Simulation summary

triclinic BaF7Fe2 (space group No. 2) / r²SCAN+U / bulk modulus: 60 GPa
orthorhombic Co2Li11O8 (space group No. 25) / r²SCAN+U / volume: 9.2 Å³/atom
Fe2AuCl6 (space group C2) / r²SCAN+U+rVV10 / other spins edge below the valence band top: 0.09 eV / other spins edge above the conduction band bottom: 1.64 eV
trigonal BaCsI8Mn2 (space group No. 147) / r²SCAN+U+rVV10 / volume: 45.5 Å³/atom
tetragonal K2MnO7V2 (space group No. 113) / hybrid DFT (HSE06) / theoretical least direct gap: 3.47 eV
monoclinic Br6CsLi2U (space group No. 15) / r²SCAN+U / magnetisation: 0.088 T
CaRh2TeO6 (space group R3) / DFT (r2SCAN) / volume: 11.9 Å³/atom
monoclinic Li2Se4SnTh (space group No. 10) / r²SCAN+rVV10 / energy of formation: -1.36 eV/atom
monoclinic Fr2Mg2S3 (space group No. 12) / r²SCAN+rVV10 / nearest neighbours (Mg–S): 2.37 Å / nearest neighbours (Fr–S): 3.43 Å
orthorhombic GaGeSnY2 (space group No. 59) / DFT (r2SCAN) / states at the Fermi level: 0.44 per eV per atom
LiThAlSi2 (space group I-4m2) / DFT (r2SCAN) / colour CIELAB (L*): 81 / colour CIELAB (a*): 4 / colour CIELAB (b*): 7 / colour CIELAB (C*): 9
tetragonal AlLa2Pt3Sn4 (space group No. 115) / DFT (r2SCAN) / states at the Fermi level per eV per atom of its element (La 5d): 0.52 / states at the Fermi level per eV per atom of its element (La 4f): 0.10 / states at the Fermi level per eV per atom of its element (Pt 5d): 0.18 / states at the Fermi level per eV per atom of its element (Al 3p): 0.15 / states at the Fermi level per eV per atom of its element (Sn 5s): 0.042 / states at the Fermi level per eV per atom of its element (Sn 5p): 0.26